First-principles data

According to r2SCAN, Fe2LaC2 (I4/mmm, tetragonal) has a first-neighbor distance r(Fe–C) of 1.93 Å and a first-neighbor distance r(La–C) of 2.98 Å. According to r2SCAN, Heusler GaMnIr2 has a first-neighbor distance r(Ir–Ga) of 2.62 Å and a first-neighbor distance r(Ir–Mn) of 2.62 Å. At the r2SCAN level, MgSr3Si2O8 (P-3m1, trigonal) shows a first-neighbor distance r(Si–O) of 1.59 Å, a first-neighbor distance r(Mg–O) of 2.07 Å and a first-neighbor distance r(Sr–O) of 2.32 Å. At the r2SCAN level, BaPdPb2Sn (I4mm) shows a first-neighbor distance r(Pd–Sn) of 2.62 Å, a first-neighbor distance r(Pd–Pb) of 2.79 Å and a first-neighbor distance r(Ba–Sn) of 3.69 Å. At the r2SCAN+rVV10 level, C4H8MgN2O8S (P-1, triclinic) shows a first-neighbor distance r(H–O) of 0.97 Å, a first-neighbor distance r(C–O) of 1.25 Å, a first-neighbor distance r(N–C) of 1.32 Å, a first-neighbor distance r(N–S) of 1.62 Å and a first-neighbor distance r(Mg–O) of 2.04 Å. At the r2SCAN+rVV10 level, La8P4S3 (C2/m, monoclinic) shows a first-neighbor distance r(La–P) of 2.92 Å and a first-neighbor distance r(La–S) of 2.97 Å. According to r2SCAN+U, CuMg14MnO16 (Pmmm) has a first-neighbor distance r(Mg–O) of 2.06 Å, a first-neighbor distance r(Mn–O) of 2.07 Å and a first-neighbor distance r(Cu–O) of 2.10 Å. According to r2SCAN, GaPt3Ni (Cmcm, orthorhombic) has a first-neighbor distance r(Pt–Ga) of 2.59 Å and a first-neighbor distance r(Ni–Pt) of 2.61 Å. At the r2SCAN level, Pd5Lu3 (Cmcm, orthorhombic) shows a first-neighbor distance r(Lu–Pd) of 2.74 Å and a shortest Pd–Pd bond length of 2.77 Å. At the r2SCAN+rVV10 level, SnMnTe2 (R-3m, rhombohedral) shows a first-neighbor distance r(Mn–Te) of 2.93 Å and a first-neighbor distance r(Sn–Te) of 3.15 Å. According to r2SCAN+rVV10, Tl2CeS3 (C2/m) has a first-neighbor distance r(Ce–S) of 2.71 Å and a first-neighbor distance r(Tl–S) of 3.03 Å. According to r2SCAN+rVV10, C9H9BrO3 (P21) has a first-neighbor distance r(H–O) of 1.00 Å, a first-neighbor distance r(C–H) of 1.08 Å, a first-neighbor distance r(C–O) of 1.23 Å, a shortest C–C bond length of 1.38 Å and a first-neighbor distance r(C–Br) of 1.90 Å. At the r2SCAN level, AgLaCaGe (F-43m, cubic) shows a first-neighbor distance r(Ca–Ag) of 3.22 Å, a first-neighbor distance r(Ca–Ge) of 3.22 Å and a first-neighbor distance r(La–Ag) of 3.22 Å. According to r2SCAN, Ag3Yb5 (I4/mcm, tetragonal) has a shortest Ag–Ag bond length of 2.81 Å and a first-neighbor distance r(Yb–Ag) of 3.05 Å. At the r2SCAN level, Mo3Nb2Hf (P4/mmm, tetragonal) shows a first-neighbor distance r(Nb–Mo) of 2.76 Å and a first-neighbor distance r(Hf–Mo) of 2.87 Å. According to r2SCAN+rVV10, SrS2 (C2/c, monoclinic) has a shortest S–S bond length of 2.12 Å and a first-neighbor distance r(Sr–S) of 3.00 Å.